Computed values

r2SCAN gives orthorhombic CaCoSiO4 (Pnma, No. 62) a largest spin moment on one atom of 2.700 μB.